Simulation summary

Compound; Case; Method; Remark; Result
gaseous NbH4; name: niobium tetrahydride; B2GP-PLYP-D3(BJ)//ωB97X-D3(BJ); not checked against measurements; "vertical ionization potential 8.34 eV; adiabatic IP (cation undergoes rearrangement) 7.67 eV; E(neutral) − E(anion) with both at the neutral equilibrium geometry 1.43 eV; EA_ad 1.65 eV; E(neutral) − E(anion) at the anion's equilibrium geometry 1.77 eV"
α-quartz SiO2; carbon-sodium pair (C(O)–Na(i)), charge -1, atom: C with 3 Si at 1.75 to 1.76 Å, part of the defect; r²SCAN ΔSCF; such values missed their lab check; "C 1s BE shift referenced to the carbon-on-silicon defect with charge 0 -11.61 eV; initial-state term of ΔEB(C 1s) (reference: C on the Si site, defect charge 0) -10.49 eV; final-state component of the C 1s CLS (vs. C_Si with q = 0) -1.12 eV"
amorphous In-Ga-Zn-O (In:Ga:Zn = 2:2:1); "In atom (neighbours O at 2.01, 2.10, 2.14, 2.21, 2.39 and 2.51 Å; nearest metal Ga at 2.96 Å; 2.54 Å from the defect) at interstitial H (charge +1; as a hydroxyl; nearest metals Zn at 2.3 Å, In at 2.5 Å, Zn at 2.6 Å, In at 2.6 Å and In at 2.8 Å)"; LAK ΔSCF on r²SCAN geometries; "not checked against measurements; a learned potential made the glass; without the cell's charged background, about 0.2 eV higher per unit of positive charge"; In 3d core-level shift (CLS) from the mean In binding energy in the pristine film -0.21 eV
first intermediate in the aqueous cleavage of the Si-C bond of Si(NH2)3-CH2SiH3 (a cluster model of SiCN) by water; "3 further explicit waters, in pure water, associative path; at this point: adduct"; B3LYP-D4/C-PCM; -; "Si(central)–C(leaving) bond length 1.888 angstrom; new-bond length d(Si–O) 1.755 angstrom; angle of the new bond relative to the bond to the leaving group 97 deg"
a-Si3N4 with 4.3 NH2/nm² and 4.3 NH/nm²; "C atom (bonded to 3 H and N; one of 8 alike) of intact adsorbed Sn(NMe2)4, adsorption density 0.86 nm⁻²"; r²SCAN+rVV10; "one small patch, and a learned potential made the glass; the surface is metastable, as it has a lower form; partly dissociated, with a bond stretched by over 18%; a bond of the surface opens"; "minimum C–H bond length 1.09 angstrom; longest C–H bond length 1.10 angstrom; C-N bond distance 1.46 angstrom; Δz above the uppermost heavy atom of the adsorbate-free surface 1.8 angstrom"
Pca2₁ HfO2 with 9.38% Ce on the cation sites; stress-free, one Hf29Ce3O64 SQS, monodomain, 1 = long axis, 3 = polarization direction with fluorite as the nonpolar reference; r²SCAN+rVV10; not checked against measurements; "piezoelectric coefficient e33 -1.55 C/m2; piezoelectric coefficient e31 -1.52 C/m2; piezoelectric coefficient e32 -1.40 C/m2; piezoelectric coefficient e15 -0.19 C/m2; piezoelectric coefficient e24 0.65 C/m2"
Ir(MeCp) adsorbed on Ir(111) precovered with 5.0 O per nm²; 1.61 nm² cell; r²SCAN+rVV10//rev-vdW-DF2; the same calculation in rev-vdW-DF2 missed its lab check on clean surfaces; reaction energy of formation from solid iridium, gaseous CH4 and gaseous H2 5.89 eV
an interstitial O2 molecule in amorphous In-Ga-Zn oxide (In:Ga:Zn = 1:3:2); mean over sites beside voids, Fermi level at the conduction band minimum, against O2 gas; HISS; "a learned potential made the glass; not checked against measurements, and a related check on crystals missed; without dispersion"; "charged-state formation energy (q = 0) 1.02 eV; charged-state formation energy (q = -1) -0.23 eV; charged-state formation energy (q = -2) -1.28 eV"
pristine Mo(110); "reaction [C4H10O3P]* + Mo(PhEt)2 → [C4H10O3P]Mo(PhEt)* + PhEt (Mo(PhEt)2 = bis(ethylbenzene)molybdenum) at a full inhibitor layer of butylphosphonic acid (bound by BuPO3H2 → PC4H10O3* + ½ H2; 5.9 per nm²), 1.54 nm² surface unit cell, gas-phase pressure of 10 Pa"; transition-state theory on rev-vdW-DF2//r²SCAN+rVV10; "not checked against measurements; a structure isn't fully relaxed; from a constrained structure, not a true saddle; with estimated vibrations"; "kB T² d ln k/dT for the reaction from the adsorbed state at 250 °C 7.36 eV; log10 k_fwd (k_fwd in s⁻¹, adsorbed reactant) at 250 °C -58.5; base-10 logarithm of the reactive sticking coefficient, 250 °C -73.8"
the gas-phase dissociative electron attachment e⁻ + InMe(OSiH3) → In(OSiH3)⁻ + CH3; -; ωB97M-V//ωB97X-D3(BJ); not checked against measurements; thermochemical threshold at 0 K 0.24 eV
a 4-atom Sn cluster on W(110); unreacted with the surface; RPBE; the same calculation in r2SCAN+rVV10 missed its lab check; energy of the heaped or upright form less the flat-lying form 1.43 eV
the reaction TiBr2* + H* → TiBr* + HBr* on Si-terminated TiSi(210) (axes b < c < a); -; RPBE//rev-vdW-DF2; this method puts whole depositions too far uphill; reaction energy for separately adsorbed reactants and products 2.12 eV